First-principles data

| Crystal | Space group | Case | Theory | Result |
|---|---|---|---|---|
| 3C-SiC | F-43m | Pt on Si's site, 3C polytype, charge -1, spin 3/2, about Td symmetry, nucleus: C with 3 Si at 1.85 Å and 1 Pt at 2.07 Å, 2.07 Å from the atom with the most spin, mean of 4 alike | PBEsol on HSE06 geometries | A_iso(¹³C) 2.76 MHz; b(¹³C) (where A∥ = a + 2b) 5.26 MHz; site spin magnetisation (Voronoi-cell integration) 0.221 electrons |
| C | Fd-3m | Be on C's site next to Mg on C's site, charge +1, spin 1/2, about Cs symmetry, nucleus: C with 4 C at 1.53 to 1.55 Å, 2.37 Å from the atom with the most spin, mean of 2 alike | HSE06 | A_iso(¹³C) 21.7 MHz; b(¹³C) (where A∥ = a + 2b) 4.73 MHz; site spin magnetisation (Voronoi-cell integration) 0.034 electrons; site-projected net spin of s character (PAW sphere) 0.004 electrons; spin-up minus spin-down p occupation in the atom's PAW sphere 0.024 electrons |